Simulation summary

With r²SCAN, we obtain for orthorhombic Mg3Pd2As2 (Pbcm, no. 57) a states at the Fermi level per eV per atom of its element (Pd 4d) of 0.14, a states at the Fermi level per eV per atom of its element (As 4s) of 0.015 and a states at the Fermi level per eV per atom of its element (As 4p) of 0.24.

Calculations on tetragonal Cs5AgBr4 (I4/mmm, no. 139) with r2SCAN+rVV10 shifted to the HSE06 gap yield a refractive index at long wavelengths of 1.80, an electronic permittivity of 3.26, a refractive index at 589 nm of 1.95, a birefringence at long wavelengths of 0.055, a birefringence at 589 nm of 0.107 and an onset of direct absorption at 1 per μm of 1.93 eV.